Calculated properties

1. rutile (titanium dioxide), Ru_{Ti}: DD-RSH-CAM shortest Ru–O separation, defect charge 0 1.95 angstrom, Ru dopant offset from the lattice site at q = 0 0.00 angstrom, shortest Ru–O separation, defect charge -1 2.01 angstrom, Ru dopant offset from the lattice site at q = -1 0.00 angstrom, shortest Ru–O separation, defect charge -2 2.06 angstrom, Ru dopant offset from the lattice site at q = -2 0.00 angstrom
2. α-quartz silica, (B_{Si}–Li_{i}) defect complex, charge state 0: DFT-r2SCAN q_Bader(Si) for one atom 3.9 Å from the defect center 3.23 e, q_Bader(O) for one atom 5.0 Å from the defect center -1.61 e